Computed values

TaMo (Pm-3m) | DFT (PBEsol) | elastic Debye temperature θ_D: 333.6 K
monoclinic ZrHf3Si4 (Pm), on the lattice of ZrTi3Si4 | DFT (PBE) | calculated energy band gap: 0.00 eV
TaNbC2 (P4/mmm) | optB88-vdW | elastic stiffness coefficient c13: 142.0 GPa | elastic stiffness coefficient c33: 653.8 GPa | elastic stiffness coefficient c44: 167.9 GPa | Poisson's ratio ν_H in the Hill approximation: 0.235 | polycrystalline longitudinal sound velocity: 7.270 km/s | shear sound speed (polycrystalline): 4.280 km/s
HfNbTi2Si4 (Pmmm), at 7.5 GPa | DFT (PBEsol) | maximum distance from Hf to its first-shell neighbors: 2.859 Å | volumetric strain: -4.793 %
monoclinic Cd3ZnSe4 (Pm), +2.4% uniaxial strain along [100], other dimensions held | Stillinger-Weber (force field) | elastic strain energy: 4.961 meV/atom | uniaxial normal stress (compression negative): 2.478 GPa
tetragonal Ti4MnTl2 (I4/mcm) | DFT (PBE) | magnetic moment: 0.00 μB per atom
PdNiSi2 (Pmc21) | MACE-MPA-0 (machine-learned potential) | volume per atom: 13.4 Å^3/atom
rhombohedral Na6Mn7O14 (R-3) | r2SCAN meta-GGA | largest on-site spin moment: 3.780 μB
orthorhombic GeZr3O8 (Pmm2) | DFT-LDA | formation enthalpy: -3.32 eV atom⁻¹
NaCl-type gallium arsenide | SevenNet-0 (machine-learned potential) | isotropic shear modulus μ (Hill approximation): 31.21 GPa | Hill-averaged Young's modulus: 81.58 GPa | E − E_ZB: 259.1 meV/atom | Poisson's ratio ν_H in the Hill approximation: 0.307 | polycrystalline longitudinal sound velocity: 4.233 km/s | shear sound speed (polycrystalline): 2.235 km/s [measured: GaAs (F-43m): shear modulus 48.7 GPa, Poisson's ratio 0.24, longitudinal speed of sound 5.24 km/s, transverse speed of sound 3.35 km/s (single crystal, 300 K, piezoelectrically active shear mode); GaAs (zincblende, F-43m): Young's modulus 120 GPa]
monoclinic Ru2Co4NiPt (P2/m), +3% biaxial strain in the (010) plane | DFT (PBE) | unit-cell parameter a: 4.596 Å | b-axis lattice constant: 2.560 Å | unit cell dimension c: 8.912 Å | density: 11.10 g cm⁻³ | mean nearest-neighbour distance: 2.560 Å | shortest Pt nearest-neighbour distance: 2.560 Å
PdAuSn8 (C222), -1% biaxial strain in the (001) plane | DFT (PBEsol) (remark: doubtful: the k-mesh, or the interpolation on it, may be too coarse) | DOS within ~0.2 eV of E_F: 0.370 states/eV per atom